PBE gives CdSnF6 in R-3, #148 (+4.5% biaxial strain parallel to (0001), zero out-of-plane strain) a lowest q = 0 optical phonon frequency ν_opt (minus sign if imaginary) of 43.35 cm⁻¹, an orientationally averaged electronic relative permittivity εr,∞ of 2.160, an isotropically averaged refractive index n(λ → ∞) of 1.470 and a linear birefringence (e-ray index minus o-ray index) of 0.003.